Simulation summary

compound	space group	system	method	Seebeck coefficient with 10¹⁹ electrons per cm³ at 900 K from the bands alone [μV/K]	conductivity mass with 10¹⁹ electrons per cm³ at 900 K [mₑ]	complexity factor with 10¹⁹ electrons per cm³ at 900 K	peak power factor with electrons at 900 K for 10 fs [μW/(cm K²)]	peak power factor with electrons at 900 K for 10 fs along the best axis [μW/(cm K²)]	ratio of the best axis's peak power factor with electrons at 900 K to the worst axis's at that doping
monoclinic Cu2S5Sr2Zr	C2/m	temperature: 900, bands: hse06, doping: 19	Boltzmann transport at a constant relaxation time (r²SCAN's bands fitted to HSE06's, with spin-orbit coupling)	-427	0.76	1.4	24.3	72.1	107.3
tetragonal Ag2SnTe4Zn	I-4	temperature: 900, bands: hse06, doping: 19	Boltzmann transport at a constant relaxation time (r²SCAN's bands fitted to HSE06's, with spin-orbit coupling)	-321	0.31	1.5	20.8	28.5	5.3
rhombohedral BaHf2O6Pb	R3	temperature: 900, bands: hse06, doping: 19	Boltzmann transport at a constant relaxation time (r²SCAN's bands fitted to HSE06's, with spin-orbit coupling)	-540	0.91	3.8	65.2	69.3	1.2
monoclinic zinc tungstate	-	temperature: 900, bands: hse06, doping: 19	Boltzmann transport at a constant relaxation time (r²SCAN's bands fitted to HSE06's, with spin-orbit coupling)	-517	2.20	0.8	22.4	25.5	1.4